| Formula | Symmetry | Case | Functional | r_min(In–N), charge state q = -1 [Å] | In off-site displacement, q = -1 [Å] | r_min(In–N), charge state q = -2 [Å] | In off-site displacement, q = -2 [Å] | r_min(In–N), charge state q = -3 [Å] | In off-site displacement, q = -3 [Å] |
|---|---|---|---|---|---|---|---|---|---|
| Si2CN4 | Aea2 | In on C's site | DFT-r2SCAN | 1.90 | 1.02 | 2.01 | 1.20 | 1.99 | 1.24 |